Relaxed structures from a DFT study of In on Hf's site near the interface of amorphous HfO2 on amorphous InGa3Zn2O8

They can include metastable forms and reference structures, such as a clean host or a free molecule. Learned potentials proposed many of the starting structures, and made any amorphous part.

A periodic cell (Ga30Hf39In11O160Zn20, charge +1), relaxed in r2SCAN:
260
Lattice="11 0 0 0 11 0 0 0 25.96" pbc="T T T"
Ga 0.862 4.799 0.147
O 0.574 1.257 0.381
Ga 1.779 9.269 0.536
O 0.616 7.853 0.649
O 4.474 5.692 0.734
O 4.278 10.942 0.666
O 10.205 5.754 0.865
O 3.445 8.419 0.914
Zn 4.725 1.85 1.01
In 9.686 2.397 1.083
O 7.63 9.886 1.361
O 7.188 5.832 1.628
O 1.783 5.435 1.666
Zn 7.235 0.796 1.755
Zn 7.069 7.912 1.811
In 9.727 9.787 1.841
O 0.954 10.257 1.907
Zn 5.686 4.55 2.047
Ga 1.348 1.231 2.123
O 6.184 2.584 2.137
Ga 4.472 9.731 2.108
O 3.105 1.968 2.173
Ga 0.441 6.721 2.205
O 9.085 7.738 2.313
O 0.535 2.972 2.368
O 9.285 0.822 2.473
O 8.836 3.66 2.547
Ga 8.859 5.535 2.515
In 3.407 6.721 2.473
Zn 2.609 3.79 2.688
O 5.203 8.03 2.852
O 5.723 0.02 3.008
O 1.629 7.807 3.109
O 4.218 4.867 3.362
O 10.545 5.73 3.507
O 3.28 10.119 3.456
Zn 7.499 2.816 3.638
Zn 3.998 0.96 3.715
Ga 1.44 9.606 3.723
Ga 0.151 4.022 3.869
O 1.136 0.705 4.035
O 10.264 9.619 3.998
O 8.111 6.031 4.241
In 10.05 0.777 4.504
O 1.88 4.239 4.543
In 9.048 7.907 4.479
Ga 6.722 10.62 4.486
Ga 5.427 7.849 4.705
O 7.086 8.852 4.67
O 7.985 0.966 4.927
O 3.433 6.875 4.856
O 10.226 2.941 5.033
O 6.564 3.538 5.103
Ga 3.446 5.021 5.156
O 3.648 1.948 5.263
Ga 7.188 5.168 5.54
O 1.59 9.28 5.58
O 5.864 6.41 5.721
O 5.849 0.229 5.983
In 1.868 1.214 6.008
Ga 2.742 8.002 6.125
Zn 5.027 2.874 6.181
O 4.557 8.675 6.324
O 9.726 7.873 6.439
O 10.799 0.313 6.538
Zn 10.992 9.302 6.678
Ga 7.438 1.109 6.765
Ga 10.435 3.39 6.802
O 4.047 4.512 6.839
Ga 4.72 10.361 7.115
O 1.036 2.626 7.317
O 10.534 5.133 7.306
O 7.937 5.183 7.251
Zn 5.658 7.231 7.411
O 3.01 10.996 7.377
O 6.301 2.324 7.576
O 9.073 2.307 7.56
Ga 9.12 6.601 7.62
O 2.03 7.423 7.715
O 8.307 10.753 7.767
Ga 9.925 0.624 8.202
O 7.403 7.644 8.231
Zn 0.927 5.875 8.293
O 0.379 9.837 8.649
O 5.768 10.397 8.608
In 7.695 3.612 8.671
Ga 4.213 4.679 8.778
Ga 7.444 9.425 8.843
O 4.549 6.659 8.882
Ga 2.186 10.345 8.898
Zn 1.766 2.681 9.017
O 3.77 2.887 9.15
Zn 5.471 1.542 9.178
O 10.212 6.912 9.203
Ga 2.851 7.397 9.45
O 6.023 4.637 9.588
O 2.371 5.482 9.619
O 3.459 9.184 9.556
O 1.954 0.791 9.964
O 9.914 1.029 10.029
Ga 10.722 8.709 10.011
O 7.176 2.078 10.101
O 8.954 9.354 10.112
In 6.343 6.661 10.183
O 8.881 4.182 10.439
O 6.436 8.86 10.48
O 1.337 7.865 10.604
Ga 9.571 5.893 10.678
Ga 4.863 9.904 10.651
O 4.842 0.724 10.773
O 1.163 3.165 10.772
Ga 8.324 0.976 11.018
Zn 0.491 0.493 11.136
In 3.321 2.027 11.193
O 8.167 6.886 11.181
Ga 1.866 4.827 11.437
Zn 7.228 3.521 11.54
O 3.572 4.052 11.712
O 10.979 5.343 11.714
Ga 7.966 8.852 11.666
O 5.082 6.723 11.851
O 0.097 9.65 11.859
In 10.286 3.199 12.051
O 7.737 10.729 12.227
O 4.497 9.389 12.364
O 8.371 2.161 12.512
Ga 4.76 5.107 12.531
Ga 1.161 8.098 12.495
O 0.014 1.354 12.82
O 2.126 6.376 12.835
O 2.864 0.988 12.936
O 6.303 4.226 12.993
Zn 5.695 8.102 13.164
O 1.308 3.777 13.339
O 7.589 8.288 13.344
O 10.614 7.446 13.405
Zn 10.408 10.476 13.466
Zn 3.506 10.274 13.639
O 9.739 4.239 13.892
Hf 0.275 5.567 13.896
Hf 7.472 0.881 14.095
Hf 1.612 1.986 14.098
O 2.13 8.683 14.066
O 4.343 5.313 14.386
Zn 8.95 7.536 14.46
O 5.797 2.109 14.697
Hf 3.202 6.987 14.706
O 8.984 10.768 14.753
Hf 5.792 4.094 15.045
O 4.934 8.029 14.959
O 0.605 10.894 15.015
O 6.156 10.693 15.262
O 8.51 2.234 15.381
O 1.701 5.711 15.381
O 3.114 2.527 15.469
O 3.373 10.648 15.542
O 7.366 5.148 15.694
O 10.105 6.032 15.655
O 0.504 2.254 15.786
Hf 9.168 4.186 15.884
O 7.959 8.061 16.029
Hf 10.007 0.964 16.109
Hf 4.652 1.09 16.097
Hf 1.61 9.564 16.14
Hf 6.167 8.945 16.397
O 2.727 7.742 16.604
O 0.053 8.203 16.631
O 5.456 3.962 17.03
Hf 1.917 3.105 17.128
O 10.994 4.156 17.066
Hf 0.74 6.313 17.075
O 10.218 10.482 17.442
O 5.486 7.218 17.522
O 5.978 1.234 17.636
Hf 9.172 8.648 17.561
Hf 6.854 5.694 17.808
O 7.552 9.848 17.848
O 9.566 1.843 17.94
O 3.55 1.944 17.877
O 8.508 4.345 17.898
O 2.162 10.209 17.898
O 2.227 4.922 18.02
O 4.99 9.714 17.991
Hf 3.705 8.106 18.439
O 8.243 7.036 18.495
O 1.118 1.988 18.596
Hf 5.344 2.876 18.809
Hf 10.182 3.633 18.908
O 10.815 5.783 18.867
O 1.654 7.585 18.963
Hf 6.392 10.929 19.233
Hf 9.996 0.333 19.294
Hf 2.675 0.612 19.295
O 6.04 4.863 19.414
O 10.171 8.806 19.417
O 3.834 6.518 19.712
O 6.952 2.156 19.85
Hf 1.763 5.674 19.93
O 4.649 0.936 20.002
O 3.215 9.465 20.107
In 9.548 6.815 20.163
O 8.292 10.83 20.226
O 0.771 10.933 20.202
O 4.204 3.425 20.42
O 0.723 3.937 20.374
O 9.811 2.104 20.499
O 8.912 4.664 20.456
Hf 1.036 8.875 20.506
O 6.145 9.635 20.922
Hf 4.739 5.272 21.138
O 2.4 1.633 21.159
O 0.456 6.896 21.235
Hf 7.697 3.116 21.443
Hf 0.568 2.252 21.52
O 8.224 7.548 21.514
O 2.66 5.57 21.741
Hf 8.114 9.552 21.846
O 9.344 4.751 21.862
Hf 4.349 9.052 21.865
O 10.294 9.5 21.907
Hf 4.226 1.991 22.011
O 6.679 4.841 21.988
O 5.249 7.133 22.034
O 2.295 8.473 22.179
O 6.25 2.102 22.535
O 4.247 10.939 22.53
O 4.255 3.94 22.897
Hf 7.042 6.663 22.913
Hf 1.643 6.755 23.048
O 8.678 2.56 23.147
O 0.449 0.854 23.209
O 0.508 3.363 23.159
O 7.135 8.653 23.509
O 8.666 10.643 23.523
Hf 10.661 10.099 23.744
Hf 9.663 4.225 23.896
O 0.274 8.139 23.919
O 3.188 1.666 24.035
O 4.279 8.876 24.029
O 8.651 6.188 24.29
O 0.323 5.703 24.436
O 3.119 6.323 24.391
Hf 7.073 2.106 24.495
O 5.808 5.903 24.499
Hf 3.914 10.806 24.574
O 6.043 0.24 24.693
Hf 1.278 2.076 24.667
Hf 4.109 4.432 24.79
O 1.897 10.247 24.954
O 8.087 3.776 25.209
Hf 7.471 9.898 25.187
Hf 10.154 7.259 25.318
O 5.393 2.972 25.431
Hf 4.612 7.409 25.394
O 10.67 3.41 25.498
O 2.313 3.753 25.47
O 9.551 9.268 25.529
Zn 7.252 5.388 25.744
O 8.177 1.121 25.914
O 6.334 8.267 25.946

A periodic cell (Ga30Hf39In11O160Zn20, charge +1), relaxed in HSE06:
260
Lattice="11 0 0 0 11 0 0 0 25.96" pbc="T T T"
Ga 0.828 4.814 0.138
O 0.577 1.276 0.407
Ga 1.772 9.284 0.558
O 4.465 5.717 0.724
O 0.594 7.887 0.68
O 4.289 10.954 0.666
O 10.186 5.793 0.884
O 3.441 8.434 0.915
Zn 4.711 1.871 0.998
In 9.703 2.399 1.094
O 7.623 9.918 1.324
O 7.181 5.837 1.633
Zn 7.227 0.819 1.717
O 1.768 5.445 1.65
Zn 7.052 7.929 1.8
In 9.702 9.801 1.855
O 0.939 10.269 1.928
Zn 5.674 4.567 2.038
Ga 1.345 1.234 2.146
O 6.17 2.597 2.138
Ga 4.466 9.748 2.11
O 3.096 1.978 2.182
Ga 0.45 6.726 2.211
O 9.04 7.773 2.334
O 0.535 2.968 2.404
In 3.408 6.731 2.45
O 9.281 0.829 2.485
O 8.84 3.675 2.537
Ga 8.856 5.551 2.514
Zn 2.581 3.805 2.684
O 5.187 8.045 2.857
O 5.721 0.028 3.014
O 1.648 7.806 3.108
O 4.195 4.89 3.352
O 3.268 10.138 3.448
O 10.546 5.74 3.503
Zn 7.491 2.843 3.621
Zn 3.992 0.976 3.712
Ga 1.441 9.604 3.724
Ga 0.14 4.034 3.882
O 10.244 9.625 4.007
O 1.126 0.706 4.065
O 8.129 6.034 4.256
In 10.046 0.778 4.509
In 9.019 7.925 4.487
Ga 6.715 10.628 4.486
O 1.871 4.257 4.552
Ga 5.413 7.849 4.706
O 7.065 8.861 4.673
O 3.443 6.885 4.87
O 7.99 0.949 4.951
O 10.228 2.944 5.046
O 6.572 3.551 5.104
Ga 3.435 5.037 5.147
O 3.649 1.931 5.287
Ga 7.195 5.178 5.548
O 1.575 9.262 5.576
O 5.878 6.424 5.726
O 5.849 0.225 5.992
In 1.866 1.216 6.016
Ga 2.741 8.008 6.127
Zn 5.034 2.884 6.177
O 4.551 8.679 6.33
O 9.707 7.875 6.443
O 10.783 0.313 6.557
Zn 10.98 9.307 6.678
Ga 7.425 1.098 6.77
Ga 10.436 3.39 6.81
O 4.047 4.521 6.83
Ga 4.717 10.36 7.116
O 1.031 2.612 7.326
O 10.537 5.13 7.315
O 7.943 5.179 7.261
Zn 5.658 7.24 7.415
O 3.002 10.981 7.377
O 6.308 2.322 7.585
O 9.074 2.325 7.584
Ga 9.121 6.596 7.622
O 2.043 7.418 7.718
O 8.29 10.767 7.8
Ga 9.903 0.648 8.2
O 7.397 7.642 8.246
Zn 0.926 5.891 8.289
O 5.759 10.379 8.611
In 7.687 3.614 8.684
O 0.398 9.811 8.661
Ga 4.226 4.687 8.762
O 4.547 6.664 8.893
Ga 7.44 9.416 8.855
Ga 2.188 10.343 8.902
Zn 1.788 2.674 9.015
Zn 5.484 1.54 9.189
O 3.778 2.905 9.168
O 10.199 6.898 9.216
Ga 2.85 7.397 9.451
O 6.026 4.656 9.569
O 2.375 5.482 9.623
O 3.442 9.183 9.593
O 1.961 0.795 9.962
O 9.908 1.015 10.033
Ga 10.723 8.695 10.01
O 7.172 2.095 10.128
O 8.952 9.332 10.123
In 6.332 6.662 10.194
O 8.881 4.173 10.457
O 6.434 8.853 10.491
O 1.33 7.835 10.613
Ga 9.562 5.883 10.688
Ga 4.862 9.898 10.666
O 4.834 0.716 10.769
O 1.167 3.172 10.774
Ga 8.322 0.982 11.021
Zn 0.494 0.471 11.123
In 3.331 2.026 11.19
O 8.155 6.872 11.185
Ga 1.875 4.831 11.419
Zn 7.263 3.526 11.592
O 10.97 5.322 11.725
Ga 7.963 8.837 11.67
O 3.56 4.036 11.755
O 0.1 9.631 11.845
O 5.109 6.692 11.882
In 10.324 3.175 12.034
O 7.731 10.73 12.221
O 4.527 9.386 12.383
O 8.405 2.147 12.521
Ga 1.15 8.08 12.493
Ga 4.765 5.084 12.563
O 0.034 1.337 12.816
O 2.112 6.345 12.846
O 2.867 0.972 12.911
O 6.296 4.196 13.046
Zn 5.709 8.089 13.19
O 1.267 3.742 13.375
O 10.615 7.44 13.414
O 7.612 8.29 13.357
Zn 10.396 10.462 13.442
Zn 3.487 10.25 13.633
O 9.721 4.219 13.885
Hf 0.283 5.565 13.884
Hf 7.477 0.85 14.09
Hf 1.631 1.948 14.095
O 2.125 8.652 14.057
O 4.341 5.304 14.409
Zn 8.948 7.559 14.518
O 5.824 2.075 14.741
Hf 3.193 6.977 14.726
O 8.972 10.739 14.739
O 4.925 8.003 14.98
O 0.574 10.835 14.997
Hf 5.74 4.038 15.098
O 6.152 10.666 15.267
O 8.557 2.193 15.375
O 3.186 2.537 15.423
O 1.677 5.707 15.393
O 3.313 10.648 15.527
O 10.072 6.012 15.623
O 0.6 2.156 15.829
Hf 9.195 4.134 15.785
O 7.368 5.004 15.855
Hf 10.028 0.901 16.108
Hf 4.65 1.028 16.119
O 7.905 7.973 16.113
Hf 1.569 9.523 16.147
Hf 6.141 8.95 16.431
O 2.688 7.741 16.605
O 10.995 8.151 16.676
O 10.919 4.116 16.986
Hf 1.997 3.104 17.072
O 5.329 3.995 17.052
Hf 0.677 6.27 17.084
O 10.138 10.413 17.411
O 5.976 1.247 17.641
O 5.415 7.266 17.575
Hf 9.124 8.556 17.68
O 3.53 1.895 17.844
Hf 6.722 5.765 17.838
O 9.614 1.773 17.937
O 4.919 9.772 17.932
O 7.5 9.769 17.921
O 2.124 10.185 17.889
O 2.153 4.905 18.016
O 8.286 4.197 18.168
Hf 3.611 8.168 18.463
O 1.153 2.083 18.586
O 8.239 6.906 18.598
Hf 5.308 2.876 18.828
Hf 10.422 3.462 18.899
O 10.783 5.691 18.885
O 1.57 7.584 18.967
Hf 9.956 0.227 19.304
Hf 2.657 0.589 19.313
Hf 6.364 10.959 19.266
O 5.915 4.902 19.398
O 10.092 8.903 19.464
O 8.606 4.299 19.576
O 3.744 6.548 19.709
O 6.885 2.155 19.866
Hf 1.727 5.693 19.946
O 4.612 0.939 19.99
O 3.188 9.488 20.1
O 0.763 10.924 20.175
O 8.237 10.859 20.256
O 4.158 3.426 20.424
O 0.734 3.907 20.432
In 9.43 6.349 20.361
O 9.892 2.024 20.474
Hf 0.912 8.85 20.526
O 6.108 9.637 20.91
Hf 4.673 5.295 21.145
O 2.39 1.604 21.164
O 0.394 6.867 21.239
Hf 7.721 3.226 21.387
O 8.204 7.546 21.479
Hf 0.563 2.192 21.583
O 2.616 5.583 21.751
Hf 8.101 9.528 21.826
O 9.178 4.843 21.926
O 6.599 4.883 21.911
Hf 4.322 9.062 21.873
O 10.292 9.52 21.924
Hf 4.223 2.012 22.021
O 5.218 7.151 22.025
O 2.26 8.465 22.153
O 6.244 2.18 22.512
O 4.244 10.957 22.536
O 4.215 3.959 22.893
Hf 7.037 6.656 22.892
O 8.682 2.581 23.073
Hf 1.619 6.771 23.061
O 0.488 3.369 23.173
O 0.442 0.859 23.256
O 7.101 8.66 23.472
O 8.651 10.624 23.518
Hf 9.632 4.283 23.82
Hf 10.642 10.106 23.773
O 0.268 8.162 23.935
O 3.16 1.681 24.038
O 4.251 8.899 24.025
O 8.606 6.295 24.339
Hf 7.081 2.145 24.444
O 0.292 5.731 24.442
O 3.093 6.344 24.395
O 5.776 5.922 24.477
Hf 3.902 10.832 24.577
O 6.046 0.263 24.685
Hf 1.256 2.123 24.699
Hf 4.102 4.449 24.786
O 1.901 10.257 24.982
O 8.017 3.853 25.075
Hf 7.451 9.9 25.157
Hf 10.143 7.281 25.337
O 5.373 2.985 25.417
Hf 4.597 7.427 25.376
O 10.649 3.438 25.52
O 2.304 3.782 25.474
O 9.542 9.291 25.535
Zn 7.248 5.449 25.733
O 8.182 1.206 25.908
O 6.324 8.273 25.933

A periodic cell (Ga30Hf39In11O160Zn20, charge +1), relaxed in HSE06:
260
Lattice="11 0 0 0 11 0 0 0 25.96" pbc="T T T"
Ga 0.852 4.808 0.133
O 0.573 1.267 0.398
Ga 1.766 9.272 0.548
O 0.605 7.858 0.648
O 4.462 5.705 0.73
O 4.279 10.945 0.669
O 10.193 5.771 0.859
O 3.435 8.427 0.913
Zn 4.706 1.857 1.019
In 9.692 2.393 1.101
O 7.636 9.89 1.35
O 7.182 5.832 1.635
O 1.77 5.435 1.652
Zn 7.23 0.795 1.75
Zn 7.059 7.915 1.811
In 9.711 9.787 1.859
O 0.929 10.254 1.916
Ga 1.336 1.227 2.141
O 6.172 2.585 2.143
Zn 5.672 4.558 2.053
Ga 4.459 9.737 2.111
O 3.088 1.97 2.184
Ga 0.434 6.716 2.197
O 9.069 7.747 2.333
O 0.524 2.96 2.391
O 9.279 0.822 2.485
O 8.831 3.665 2.542
Ga 8.851 5.54 2.523
In 3.396 6.725 2.462
Zn 2.583 3.796 2.688
O 5.18 8.037 2.856
O 5.714 0.016 3.014
O 1.627 7.802 3.093
O 4.191 4.884 3.355
O 3.257 10.127 3.444
O 10.542 5.722 3.492
Zn 7.49 2.827 3.637
Zn 3.978 0.961 3.721
Ga 1.429 9.598 3.723
Ga 0.137 4.02 3.877
O 10.24 9.622 4.003
O 1.119 0.699 4.054
O 8.123 6.031 4.256
In 10.04 0.772 4.514
O 1.866 4.248 4.545
In 9.022 7.919 4.488
Ga 6.709 10.621 4.489
Ga 5.408 7.85 4.705
O 7.065 8.854 4.661
O 7.978 0.954 4.94
O 3.426 6.882 4.861
O 10.224 2.936 5.043
O 6.555 3.556 5.098
Ga 3.425 5.035 5.15
O 3.636 1.929 5.285
Ga 7.184 5.178 5.548
O 1.567 9.257 5.57
O 5.864 6.422 5.72
O 5.838 0.224 5.986
In 1.854 1.215 6.017
Ga 2.734 8.006 6.127
Zn 5.019 2.886 6.179
O 4.543 8.68 6.319
O 9.706 7.873 6.439
O 10.777 0.31 6.549
Zn 10.982 9.301 6.687
Ga 7.414 1.102 6.768
Ga 10.427 3.39 6.808
O 4.034 4.523 6.828
Ga 4.705 10.361 7.114
O 1.018 2.61 7.326
O 10.53 5.131 7.306
O 7.936 5.182 7.254
Zn 5.649 7.236 7.413
O 2.99 10.979 7.372
O 6.297 2.326 7.577
O 9.061 2.321 7.57
Ga 9.115 6.599 7.621
O 2.032 7.42 7.713
O 8.284 10.763 7.778
Ga 9.893 0.646 8.195
O 7.391 7.647 8.231
Zn 0.913 5.892 8.293
O 5.754 10.39 8.601
In 7.68 3.619 8.678
O 0.389 9.817 8.656
Ga 4.208 4.691 8.768
Ga 7.433 9.421 8.842
O 4.537 6.667 8.887
Ga 2.179 10.348 8.904
Zn 1.768 2.679 9.022
Zn 5.468 1.558 9.187
O 3.762 2.906 9.158
O 10.197 6.904 9.207
Ga 2.84 7.4 9.449
O 6.015 4.66 9.557
O 2.362 5.486 9.62
O 3.441 9.186 9.571
O 1.95 0.795 9.967
O 9.896 1.014 10.021
Ga 10.717 8.705 10.012
O 7.166 2.096 10.115
O 8.948 9.342 10.108
In 6.33 6.665 10.187
O 8.871 4.184 10.442
O 6.426 8.863 10.475
O 1.325 7.854 10.608
Ga 4.854 9.906 10.649
Ga 9.558 5.889 10.683
O 4.816 0.724 10.759
O 1.145 3.171 10.775
Ga 8.318 0.995 11.021
Zn 0.473 0.493 11.125
In 3.313 2.03 11.194
O 8.153 6.885 11.166
Ga 1.854 4.828 11.426
Zn 7.257 3.535 11.568
O 3.55 4.046 11.724
O 10.968 5.341 11.72
Ga 7.955 8.863 11.653
O 5.09 6.702 11.859
O 0.096 9.645 11.857
In 10.302 3.203 12.08
O 7.73 10.745 12.222
O 4.503 9.392 12.361
O 8.395 2.164 12.516
Ga 4.744 5.095 12.539
Ga 1.151 8.09 12.495
O 0.034 1.354 12.821
O 2.117 6.372 12.839
O 2.875 1.005 12.94
O 6.276 4.203 13.002
Zn 5.693 8.1 13.159
O 7.589 8.297 13.324
O 1.293 3.773 13.352
O 10.613 7.443 13.41
Zn 10.43 10.488 13.47
Zn 3.501 10.276 13.628
O 9.735 4.247 13.898
Hf 0.276 5.568 13.9
Hf 7.477 0.876 14.104
Hf 1.621 1.986 14.108
O 2.128 8.68 14.061
O 4.339 5.311 14.391
Zn 8.94 7.547 14.447
O 5.808 2.106 14.72
Hf 3.199 6.988 14.706
O 8.993 10.778 14.75
O 4.934 8.021 14.957
O 0.606 10.891 15.033
Hf 5.782 4.09 15.056
O 6.162 10.694 15.272
O 8.527 2.231 15.386
O 1.7 5.723 15.384
O 3.122 2.527 15.478
O 3.375 10.65 15.537
O 7.359 5.135 15.702
O 10.112 6.025 15.662
O 0.52 2.247 15.796
Hf 9.168 4.188 15.889
O 7.964 8.071 16.026
Hf 10.013 0.964 16.116
Hf 4.655 1.083 16.107
Hf 1.625 9.558 16.142
Hf 6.163 8.935 16.404
O 2.734 7.746 16.603
O 0.057 8.204 16.644
O 5.461 3.959 17.044
Hf 1.919 3.1 17.136
O 10.992 4.148 17.072
Hf 0.733 6.306 17.078
O 5.492 7.21 17.526
O 10.176 10.482 17.452
Hf 9.167 8.641 17.564
O 5.974 1.223 17.651
Hf 6.851 5.676 17.817
O 9.581 1.846 17.948
O 3.552 1.942 17.88
O 8.511 4.344 17.898
O 7.53 9.817 17.861
O 2.155 10.217 17.896
O 2.214 4.923 18.02
O 4.981 9.7 17.992
Hf 3.706 8.09 18.445
O 8.244 7.024 18.493
O 1.129 1.988 18.603
Hf 5.344 2.865 18.822
Hf 10.182 3.634 18.915
O 10.813 5.779 18.874
O 1.658 7.577 18.964
Hf 6.38 10.911 19.236
Hf 9.992 0.337 19.301
Hf 2.667 0.614 19.297
O 6.042 4.847 19.424
O 10.171 8.793 19.42
O 3.828 6.497 19.708
O 6.945 2.15 19.869
Hf 1.757 5.672 19.932
O 4.641 0.932 20.005
O 3.214 9.45 20.105
In 9.543 6.819 20.156
O 8.288 10.817 20.219
O 0.77 10.924 20.196
O 4.206 3.419 20.429
O 0.72 3.933 20.379
O 9.82 2.099 20.5
O 8.929 4.668 20.491
Hf 1.032 8.869 20.501
O 6.144 9.634 20.931
Hf 4.731 5.267 21.144
O 2.393 1.631 21.165
O 0.454 6.896 21.233
Hf 0.566 2.255 21.531
Hf 7.68 3.125 21.456
O 8.232 7.542 21.52
O 2.654 5.574 21.742
Hf 8.116 9.547 21.845
O 9.337 4.708 21.867
Hf 4.344 9.055 21.869
O 10.291 9.505 21.906
Hf 4.218 1.987 22.015
O 6.672 4.852 21.995
O 5.244 7.136 22.026
O 2.291 8.472 22.173
O 4.242 10.94 22.538
O 6.237 2.118 22.551
O 4.242 3.939 22.898
Hf 7.031 6.672 22.915
Hf 1.639 6.761 23.044
O 0.445 0.855 23.222
O 8.658 2.556 23.155
O 0.492 3.354 23.174
O 7.133 8.656 23.505
O 8.666 10.632 23.523
Hf 10.657 10.097 23.743
Hf 9.65 4.218 23.902
O 0.276 8.143 23.917
O 3.175 1.661 24.043
O 4.272 8.88 24.029
O 8.646 6.194 24.287
O 0.315 5.706 24.431
O 3.113 6.33 24.392
Hf 7.059 2.118 24.507
O 5.797 5.915 24.499
Hf 3.909 10.807 24.581
O 6.044 0.245 24.701
Hf 1.27 2.079 24.679
Hf 4.098 4.442 24.785
O 1.898 10.252 24.973
O 8.068 3.791 25.194
Hf 7.471 9.898 25.183
Hf 10.153 7.261 25.312
O 5.374 2.984 25.439
Hf 4.603 7.416 25.396
O 10.658 3.416 25.514
O 2.304 3.76 25.462
O 9.547 9.264 25.524
Zn 7.251 5.406 25.742
O 8.173 1.145 25.924
O 6.327 8.272 25.946
